Calculated properties

the aqueous oxidation of the In-As bond of In(OH)2(H2O)-AsH2 (a cluster model of InAs) by H2O2 with H3O⁺, 3 further explicit waters, etchant at 1 mol/L, its parts already together, an alternative to the lowest path found, multistep oxidation / ωB97M-V/SMD//B3LYP-D4 (remark: this method missed its lab check; the vibrations don't confirm a saddle; probably too high, as this functional overestimates saddles with a long O-O bond; the metal has fewer neighbors than in many solids, so may react far more easily than its film; the metal may hold too few waters; ωB97M-V's barriers on metals are below measured ones) / effective activation Gibbs energy at 25 °C (maximum rise above the lowest preceding minimum, reactants included): 110.9 kJ mol⁻¹
Sc-substituted InGaZnO4 (R3m, 11.1% of the Zn sublattice, 1.4×10²¹ cm⁻³), Ga and Zn on separate crystal planes, periodically arranged neutral dopants, cell fixed to the undoped r2SCAN one, spin-orbit interaction omitted / HSE06 on r2SCAN geometries (remark: not checked against measurements) / Fermi level relative to the conduction band minimum: 1.342 eV
neutral Re atom interacting with a neutral Os atom in vacuum, lowest state found, referenced to the free atoms / scalar-relativistic Hartree-Fock (remark: not checked against measurements) / interaction energy ΔE_int at 1 Å: 288.3 eV
α-quartz SiO2(0001) slab at a geminal hydroxyl coverage of 9.7 OH/nm², etch step (*O)SiF3 + PF3(g) → *OPF2 + SiF4(g) (PF3 breaking the last Si-O back bond; once the site has reacted with 1 HF), simulation cell of 1.44 nm² / r2SCAN+rVV10 (remark: this method missed its lab check on barriers) / activation energy from the adsorbed state: 2.27 eV / ΔE‡ measured from the separated reactants: 2.04 eV / E_a,rev (from adsorbed products): 1.97 eV / maximum energy increase from any state to any later state along the reaction path, counting desorption: 2.27 eV
initially bare anatase TiO2(001), after adsorbing 5.5 HCl per nm², 1.28 nm² cell / r2SCAN+rVV10 (remark: a rebuilt layer, which a real surface needn't reach; the starting surface has a lower form) / average Bader atomic charge before the modification, for lifted surface O bonded to 2 of the added H: -1.10 e / post-modification mean Bader charge, lifted surface O bonded to 2 added H: -1.23 e / mean interatomic distance r(O–Ti) in the unmodified structure for back bonds that remain intact when surface O binds 2 added H and is lifted: 1.742 Å / mean bond length after surface treatment for the retained back bonds to titanium of a lifted surface oxygen atom binding 2 added H: 2.099 Å
monoclinic HfO2 (P2_1/c), complex formed by a Mg-for-Hf substitution and a W-for-Hf substitution, charge +1, spin 1/2, about C1 symmetry, nucleus: O with 3 Hf at 2.04 to 2.18 Å, 2.75 Å from the atom with the most spin / PBEsol on HSE06 geometries (remark: this charge is never the stable one) / isotropic hyperfine interaction with the oxygen-17 nucleus: -6.12 MHz / A_dip(¹⁷O) (A∥ = A_iso + 2A_dip): -11.0 MHz / C_Q(¹⁷O): 1.08 MHz / Voronoi atomic spin population ρ: 0.070 electrons
rutile SnO2 (P42/mnm), Ti on Sn's site, net spin 1 μB at charge +1 and 0 μB at charge 0 / DD-r2SCAN + one-dimensional multiphonon theory with HSE06 coupling (remark: other routes probably dominate; such values missed their lab check badly, and real capture can be far faster) / σ_n (direct multiphonon, 300 K, q = +1): 1.6e-24 cm²
reaction of the OH⁻ anion with Ge(SiH3)(OH)F–SiH3 (model compound for SiGe) that cleaves the Ge–Si linkage in water, 3 additional explicit water molecules, 1 M etchant, associative mechanism / r2SCAN-D4/SMD//B3LYP-D4 (remark: this method missed its lab check) / Gibbs free energy of the reactant complex relative to the separated reactants at 25 °C: -8.1 kJ mol⁻¹ / free energy of TS1 (Ge–O formation with H transfer) relative to the isolated reactants at 25 °C: 6.3 kJ mol⁻¹ / Gibbs free energy of the first intermediate (adduct) relative to the separated reactants at 25 °C: -15.8 kJ mol⁻¹ / G_rel(TS2) at 25 °C (Ge–Si bond rupture, isolated reactants = 0): 69.8 kJ mol⁻¹ / Gibbs energy of the 2nd intermediate with respect to the infinitely separated reactants at 25 °C (bond ruptured, new group attached to the centre): 63.3 kJ mol⁻¹ / free energy of the H-transfer transition state TS3 relative to the isolated reactants at 25 °C: 59.5 kJ mol⁻¹
OH-terminated bixbyite In2O3(111) with a bridging OH density of 3.4 nm⁻², surface In atom (bonded to 5 O, and to N of the adsorbate; 1.6 Å below the adsorbate-free surface's top heavy atom) beside the adsorbed product of the step O-H* + ZrCp(NMe2)3 → O-Zr(C5H5)(NMe2)2* + HNMe2, θ = 0.56 nm⁻² / r2SCAN ΔSCF on r2SCAN+rVV10 geometries (remark: its lab check passed, but had no case like this; the product may have lower forms) / ΔE_B(In 3d5/2) relative to the substrate line: 0.21 eV / initial-state In 3d5/2 chemical shift referenced to the substrate signal: 0.26 eV / In 3d5/2 XPS shift due to final-state effects, measured from the substrate's own peak: -0.05 eV
reaction SiH3CH3* → CH3* + SiH3* on Ni/Si-terminated NiSi(111) precovered with 5.2 CH3 per nm², in-plane cell area 1.16 nm² / r2SCAN+rVV10//rev-vdW-DF2 (remark: the same calculation in rev-vdW-DF2 missed its lab check on clean surfaces' barriers; the barrier may be too high, as the path starts above the reactants' lowest state; the layer rearranges into a higher form than its reference, and a lower one may exist; the clean surface was searched harder than the layer; it binds differently on the clean surface) / ΔΔE_TS (covered − clean, each vs. gas phase): 0.41 eV
Si0.5Ge0.5(100)-(2×1), with one H on each dimer atom, etch step (*GeH)(*Si)2SiH + H(g) → (*GeH)(*Si)SiH2 + *Si• (H• breaking the Si-Si back bond), at a site with one Si that starts bonded to H at 1.49, Si at 2.35, Si at 2.36 and Ge at 2.46 Å, whose 2.36 Å bond breaks, 1.22 nm² cell / HSE06-D3(BJ)//r2SCAN+rVV10 with a ωB97M-V cluster correction (remark: not checked against measurements; one random arrangement of the alloy) / E(product) − E(separated reactants): -1.01 eV
cubic Y2O3, Fe-for-Y substitution, charge -2, spin 3/2, on the Y site with 6 O at a mean 2.28 Å, about C1 symmetry, nucleus: Y with 6 O at 2.25 to 2.36 Å, 3.2 Å from the atom with the most spin, mean of 2 alike / r2SCAN on HSE06 geometries (remark: hardly checked against measurements for such a metal; the isotropic part lacks core polarization) / isotropic part of the ⁸⁹Y hyperfine tensor: 3.87 MHz / ⁸⁹Y uniaxial hyperfine constant (A∥ − a_iso)/2: 0.53 MHz
a-InZnO (In:Zn = 1:2), O atom (bonded to 2 In and 1 Zn; to 2 In and 2 Zn without the defect; 3.07 Å from the defect) at an O vacancy (charge 0; the missing O was bonded to 2 In and 2 Zn; nearest metals In at 1.5 Å, Zn at 1.9 Å, Zn at 2.4 Å, In at 2.5 Å and Zn at 2.9 Å) / LAK on r2SCAN geometries (remark: such values missed their lab check; a learned potential made the glass; includes a lasting rearrangement of the glass) / ¹⁷O quadrupolar coupling constant C_Q: 3.34 MHz
amorphous Al2O3 surface with OH at an areal density of 7.2 nm⁻², C atom (bonded to 2 H and 2 C; one of 2 alike) of intact adsorbed BuOH, θ = 0.90 nm⁻² / r2SCAN ΔSCF on r2SCAN+rVV10 geometries (remark: not checked against measurements; one small patch, and a learned potential made the glass; the surface is metastable, as it has a lower form) / core-level C 1s binding-energy shift (relative to C bonded to 2 H and 2 C in gaseous BuOH, a mean over 2 such atoms): -0.07 eV / initial-state part of the C 1s shift (relative to C bonded to 2 H and 2 C in gaseous BuOH, a mean over 2 such atoms): 0.81 eV / final-state (screening) part of the C 1s shift (relative to C bonded to 2 H and 2 C in gaseous BuOH, a mean over 2 such atoms): -0.88 eV
gaseous W(NtBu)2, name: bis(tert-butylimido)tungsten / binary-encounter-Bethe (BEB) theory on G0W0 levels//ωB97X-D3(BJ) (remark: not checked against measurements; spin-contaminated) / total electron ionization (EI) cross-section maximum: 34.6 Å² / electron energy at the ionization cross section maximum: 70 eV
rutile GeO2 (P42/mnm), Cu on Ge's site, charge 0, spin 3/2, about Cs symmetry / DD-PBE0 on HSE06 geometries / net unpaired spin on all copper atoms combined: 1.13 electrons / net unpaired spin on all germanium atoms combined: -0.01 electrons / net unpaired spin on all oxygen atoms combined: 1.89 electrons
a-GaZnO (Ga:Zn = 5:1), Zn atom (bonded to 4 O; 3.05 Å from the defect) at interstitial H (charge +1; as a hydroxyl; nearest metals Ga at 2.4 Å, Zn at 2.6 Å, Ga at 2.6 Å, Zn at 3.1 Å and Ga at 3.1 Å) / LAK on r2SCAN geometries (remark: such values missed their lab check; a learned potential made the glass; includes a lasting rearrangement of the glass) / ⁶⁷Zn NMR quadrupolar coupling parameter C_Q: -15.0 MHz
a-InZnO (In:Zn = 1:5), Zn atom (bonded to 4 O at 1.88 to 2.03 Å), melt-quench model no. 4, without defects / HSE06 on r2SCAN geometries (remark: such values missed their lab check; a learned potential made the glass) / ⁶⁷Zn NMR quadrupolar coupling parameter C_Q: 17.3 MHz
attack of aqueous F⁻, accompanied by NH4⁺, that breaks the Si–Si bond of the Si cluster model SiH2F-SiH3, extra explicit H2O: 3, etchant: 1 mol/L, preassociated, mechanism: associative / LC-ωPBE-D3(BJ)/SMD//B3LYP-D4 (remark: this method missed its lab check; the change with temperature is unreliable) / log₁₀(k_TST/s⁻¹) per bond (80 °C, [preassociated etchant] = 1 M): -0.3
the reaction Al(N(CH3)2)(iPr-amd)* → Al(iPr-amd)* + N(CH3)2* on Al-terminated Ni2Al3(10-11), iPr-amd: N,N'-diisopropylacetamidinate / harmonic transition-state theory on RPBE//rev-vdW-DF2 / log10 k_fwd (s⁻¹) at 200 °C: 4.4 / log10 k_fwd (s⁻¹) at 300 °C: 5.8 / log10 k_fwd (s⁻¹) at 400 °C: 6.8 / log10 of the reverse rate coefficient in s⁻¹ per surface site at 300 °C, for unit coverages of the reacting species: 5.3
amorphous InGaZnO_x (In/Ga/Zn molar ratio 3/2/1), In atom (neighbours O at 2.07, 2.10, 2.11, 2.11 and 2.26 Å; nearest metal Ga at 2.91 Å; 2.33 Å from the defect) at an O vacancy (charge +2; the missing O was bonded to 4 In; nearest metals In at 2.3 Å, In at 2.5 Å, In at 2.6 Å, In at 2.9 Å and In at 3.2 Å) / r2SCAN ΔSCF (remark: not checked against measurements; a learned potential made the glass; without the cell's charged background, about 0.2 eV higher per unit of positive charge) / indium 3d core-level binding energy minus its mean value in the film without defects: 0.50 eV
amorphous-phase Sc2O3, one Ar atom, at the TS, bottleneck of one cell, d(center–nearest atom) = 1.19 Å in the unperturbed host, guest–host d_min = 2.52 Å for Ar···Sc / r2SCAN+rVV10 (remark: a learned potential made the glass; bonds of the glass change; what the saddle joins is unconfirmed; a lower path may be missing; the top is approximate, as no saddle converged) / highest harmonic vibrational wavenumber of the guest in the rigid glass: 310 cm-1 / guest harm. vib. freq. (2nd highest, glass fixed): 220 cm-1
a bilayer of HfSSe (S-Hf-Se from the bottom) on HfS2 in AbC AbC stacking, sites lettered from the bottom, anions in capitals, strained to a common lattice / HSE06-D3(BJ) on r2SCAN+rVV10 geometries (remark: not checked against measurements) / electrostatic potential of the top vacuum region relative to the bottom one: -27.7 mV
interstitial oxygen near the interface between amorphous HfO2 and the underlying amorphous InGa3Zn2O8, 0.1 Å into amorphous HfO2 from interface 2, bonded to 1 Hf + 2 O at charge +2 and to 2 Hf + 1 In at charge -2 / TASK (remark: one site in one model; a metastable level in HSE06; the same calculation in HSE06 missed its lab check) / E_t − E_v (0/-1), a-InGa3Zn2O8: 1.10 eV
amorphous InGaZnO_x (In/Ga/Zn molar ratio 2/1/3), Zn atom (with a share of the trapped electrons; neighbours O at 2.00, 2.06 and 2.16 Å; nearest metal Ga at 2.45 Å; 2.4 Å from the defect) at an O vacancy holding one H (charge -1; as H on metal; the missing O was bonded to 2 In and 2 Zn; nearest metals In at 2.2 Å, In at 2.3 Å, Zn at 2.4 Å, Ga at 2.9 Å and Zn at 3.0 Å) / r2SCAN (remark: such values missed their lab check; a learned potential made the glass; it may ionize in a larger cell; metals trap two of the electrons, and in HSE06 such forms are almost never as stable as charge +1) / ⁶⁷Zn NMR quadrupolar coupling parameter C_Q: -18.8 MHz / η (EFG): 0.61
the reaction Ir(MeCp)(cod)* → Ir(MeCp)* + cod* on Ir(111) precovered with 5.6 CO per nm², 1.61 nm² cell, cod: 1,5-cyclooctadiene / optB88-vdW//rev-vdW-DF2 (remark: the same calculation in rev-vdW-DF2 missed its lab check on clean surfaces' barriers; a lower path, on which other bonds change too, may exist; DFT didn't follow the whole path; the clean surface's value is doubtful) / ΔΔE_TS (covered − clean, each vs. gas phase): 0.23 eV
hydroxylated m-ZrO2(001) slab with 7.5 bridge-bonded OH per nm² of surface, N atom (in C9H17N2Zr; bonded to 2 C and Zr, and to Zr of the surface) of the adsorbed product of the step O-H* + ZrCp(NMe2)3 → O-Zr(C5H5)(NMe2)2* + HNMe2, θ = 0.93 nm⁻² / PBEsol ΔSCF on r2SCAN+rVV10 geometries (remark: not checked against measurements; the product may have lower forms) / N 1s core-level binding-energy shift relative to N bonded to 2 C and Zr in gaseous ZrCp(NMe2)3, averaged over 3 such atoms: -0.02 eV
alpha-Ge, Cr interstitial defect, charge state +1, 5 unpaired electrons, free-carrier scattering neglected, defect concentration 1 × 10²⁰ cm⁻³ / r2SCAN + T-matrix and Boltzmann transport (remark: this method missed its lab check on dopants that give free carriers; leaves out scattering by the defect's spin or reorientation) / suppression of the phonon thermal conductivity at 300 K: 37 % / additional thermal resistivity at 300 K: 9.6 m K/kW
β-Si3N4 (P63/m), Ge on Si's site next to P on Si's site, net spin 0 μB at charge -1 and 1 μB at charge -2, in a metastable form at charge -2 / DD-r2SCAN (remark: it has rearranged away from the named sites; one charge is never the lowest (negative U); such values missed their lab check) / E_opt (vertical), electron photoionization to the conduction band from charge -2: 2.53 eV / vertical luminescence energy for valence-band hole capture, initial defect charge -2: 4.42 eV
a-InZnO (In:Zn = 2:1), In atom (with a share of the trapped electrons; neighbours O at 2.14, 2.18, 2.21 and 2.33 Å; nearest metal In at 2.94 Å; 1.91 Å from the defect) at an O vacancy (charge 0; the missing O was bonded to 2 In and 1 Zn; nearest metals In at 1.5 Å, In at 1.9 Å, Zn at 2.1 Å, Zn at 3.6 Å and In at 3.6 Å) / r2SCAN (remark: not checked against measurements; a learned potential made the glass; includes a lasting rearrangement of the glass; with the core hole its sign may differ) / In 1s binding energy shift in the initial-state approximation, relative to the In mean in the pristine film: 0.15 eV / change in the atom's initial-state In 1s binding energy on introducing the defect: 0.10 eV
4H-SiC (P63mc) with Se on 2.78% of the C sites (1.3×10²¹ cm⁻³), periodic array of neutral dopants, site beside 4 Si (hexagonal), at the undoped r2SCAN lattice, site symmetry m, no spin-orbit coupling / LAK on r2SCAN geometries (remark: not checked against measurements; another form is close in energy, and other methods may prefer it) / dopant-induced VB edge shift (host-core reference): 0.009 eV / unfolded spectral weight of the valence band maximum: 91 % / fraction of the valence band edge state on selenium: 7.3 %
H-saturated Si(100)-2×1 (two H per dimer, one on each Si), reaction Si-H* + SiH2Me2 → Si-SiHMe2* + H2 (ligand exchange on a hydrogen-ended surface), in-plane supercell area of 1.18 nm² / HSE06-D3(BJ)//r2SCAN+rVV10 (remark: not checked against measurements) / energy change on reactant adsorption (adsorbed minus separated): -0.40 eV / energy of the separated products relative to the separated reactants: -0.39 eV / net energy change for adsorption plus surface reaction, starting from separated reactants and excluding product desorption: -0.43 eV / desorption energy of the gas-phase product: 0.04 eV